Simulation summary

We ran PBEsol on the neutral point defect V_{Au} (10-fold site) in Mn2Au3 (Fmmm) (cell size N_atoms = 30) and found that its mean outward shift of the defect site's first shell of neighbours is -0.076 Å and its largest shift of a host atom is 0.106 Å. When the point defect Nb_{Np} in NpSi2 (neptunium disilicide) (C2/c) (on 1 of 8 sublattice sites) is calculated with PBEsol, the substitution energy is 0.69 eV. We ran r²SCAN on ordered AgGa0.5Al0.5Se2 (I-4) and found that its lattice constant a is 6.008 Å and its lattice constant c is 10.95 Å. We ran sX-LDA on CsMgI3 (cesium magnesium iodide) (P6_3/mmc) and found that its computed smallest direct gap is 3.704 eV. Experimentally, it has a band gap of 4.8 eV (CsNiCl3 type, approximate value).